{"compound": "a bilayer of WSSe (Se-W-S from the bottom) on WSSe (S-W-Se from the bottom) sliding from AbA BcB to AbA CaC stacking", "system": "at +2% biaxial strain, sites lettered from the bottom, anions in capitals", "method": "r2SCAN+rVV10", "remark": "not checked against measurements", "lattice constant (fixed at the lone layer's with this strain) [Å]": 3.301, "magnitude of the electrostatic potential step across a lone WSSe layer on this lattice [V]": 0.696, "change in the electrostatic potential step (vacuum above minus below) [mV]": 85.1, "switchable 2D polarization (half the magnitude of the change in the vertical dipole per area) [pC/m]": 0.377, "interlayer binding energy [meV/Å²]": 20.67, "sliding barrier [meV per unit cell]": 13.89}
{"compound": "AgScP2Se6 monolayer, CuInP2S6 structure type", "system": "upward dipole, relaxed starting from a polar structure", "method": "r2SCAN+rVV10", "remark": "it has no polar well", "lattice constant [Å]": 6.462}
{"compound": "parallel bilayer of Bi2SeTe2 sliding from AbCaB CaBcA to AbCaB AbCaB stacking", "system": "sites labeled bottom to top, uppercase for anions and lowercase for cations", "method": "r2SCAN+rVV10", "lattice constant (fixed at the lone layer's) [Å]": 4.285}
{"compound": "parallel bilayer of GaSe-type AlSe sliding from AbbA BccB to AbbA CaaC stacking", "system": "sites labeled bottom to top, uppercase for anions and lowercase for cations", "method": "LDA", "remark": "not checked against measurements", "lattice constant (fixed at the lone layer's) [Å]": 3.696, "change in the electrostatic potential step (vacuum above minus below) [mV]": 2.8, "switchable 2D polarization (half the magnitude of the change in the vertical dipole per area) [pC/m]": 0.012, "sliding barrier [meV per unit cell]": 12.21, "sliding barrier per area [meV/Å²]": 1.033, "peak interlayer shear stress [MPa]": 248}
{"compound": "bilayer of GaSe-type Ga2SSe (S-Ga-Ga-Se from the bottom) on ZrS2 sliding from AbC AbbA to AbC BccB stacking", "system": "sites labeled bottom to top, uppercase for anions and lowercase for cations, strained to the same lattice parameter", "method": "r2SCAN+rVV10", "remark": "not checked against measurements", "lattice constant [Å]": 3.670, "biaxial strain of the ZrS2 layer [%]": -0.18, "biaxial strain of the GaSe-type Ga2SSe (S-Ga-Ga-Se from the bottom) layer [%]": 0.16, "magnitude of the electrostatic potential step across a lone GaSe-type Ga2SSe layer on this lattice [V]": 0.215, "change in the electrostatic potential step (vacuum above minus below) [mV]": -13.9, "switchable 2D polarization (half the magnitude of the change in the vertical dipole per area) [pC/m]": 0.061}
{"compound": "a CuInP2S6-type monolayer of CuAlP2Se6", "system": "relaxed from a polar start, dipole pointing up", "method": "r²SCAN", "remark": "not checked against measurements; another form is lower than the polar one", "lattice constant [Å]": 6.321, "thickness between its outer atomic planes [Å]": 3.39, "out-of-plane 2D polarization (positive upward) [pC/m]": 4.75, "electrostatic potential step (vacuum above minus below) [V]": 0.537}
{"compound": "bilayer of GaSe-type GaInS2 (S-In-Ga-S from the bottom) on HfSe2 sliding from AbC AbbA to AbC BccB stacking", "system": "sites labeled bottom to top, uppercase for anions and lowercase for cations, strained to the same lattice parameter", "method": "r2SCAN+rVV10", "remark": "not checked against measurements", "lattice constant [Å]": 3.728, "biaxial strain of the HfSe2 layer [%]": -0.54, "biaxial strain of the GaSe-type GaInS2 (S-In-Ga-S from the bottom) layer [%]": 0.51, "magnitude of the electrostatic potential step across a lone GaSe-type GaInS2 layer on this lattice [V]": 0.381, "change in the electrostatic potential step (vacuum above minus below) [mV]": -41.0, "switchable 2D polarization (half the magnitude of the change in the vertical dipole per area) [pC/m]": 0.182}
{"compound": "6-layer stack of BN in Ab Bc Ca Ab Ca Bc stacking", "system": "sites labeled bottom to top, uppercase for anions and lowercase for cations", "method": "r2SCAN+rVV10", "lattice constant (fixed at the lone layer's) [Å]": 2.498, "electrostatic potential step (vacuum above minus below) [mV]": 125.1, "out-of-plane 2D polarization (positive upward) [pC/m]": 1.108}
{"compound": "antiparallel bilayer of GaSe-type AlS on GaS sliding from AbbA BaaB to AbbA CbbC stacking", "system": "sites labeled bottom to top, uppercase for anions and lowercase for cations, strained to the same lattice parameter", "method": "r2SCAN+rVV10", "remark": "not checked against measurements", "lattice constant [Å]": 3.567, "biaxial strain of the GaS layer [%]": -0.27, "biaxial strain of the GaSe-type AlS layer [%]": 0.27, "change in the electrostatic potential step (vacuum above minus below) [mV]": 21.4, "switchable 2D polarization (half the magnitude of the change in the vertical dipole per area) [pC/m]": 0.095, "interlayer binding energy (in AbbA BaaB stacking) [meV/Å²]": 14.98}
{"compound": "bilayer of PtSSe (S-Pt-Se from the bottom) on GaS sliding from AbbA BaC to AbbA CbA stacking", "system": "sites labeled bottom to top, uppercase for anions and lowercase for cations, strained to the same lattice parameter", "method": "r2SCAN+rVV10", "remark": "not checked against measurements", "lattice constant [Å]": 3.591, "biaxial strain of the GaS layer [%]": 0.40, "biaxial strain of the PtSSe (S-Pt-Se from the bottom) layer [%]": -0.44, "magnitude of the electrostatic potential step across a lone PtSSe layer on this lattice [V]": 0.737, "change in the electrostatic potential step (vacuum above minus below) [mV]": -101.3, "switchable 2D polarization (half the magnitude of the change in the vertical dipole per area) [pC/m]": 0.449}